formula; space group; system; theory; total spin moment ms of the cell [μB]; max. atomic spin moment ms [μB]
CaVF4; I41md, No. 109; Br substitutional on F (next to 1 Ca and 2 V), 1 in 16; r2SCAN+rVV10; 12; 2.435
La2GeMoO8; I-4, No. 82; neutral missing Ge atom, 48-atom cell; AM05; 3.998; 0.613